{"formula": "monoclinic CaAsS3", "sg": "P2_1/c", "xc": "r2SCAN+rVV10", "net magnetic moment μ [Bohr magnetons per atom]": 0.00}
{"formula": "Ti4ZnIn3", "sg": "P4/mmm", "xc": "DFT-r2SCAN", "net magnetic moment μ [Bohr magnetons per atom]": 0.00}